Simulation summary

Q: What does r²SCAN give for the (100) surface of Ni8N [Fm-3m] (ending in 4 Ni over Ni4N)?
A: The work function is 4.67 eV.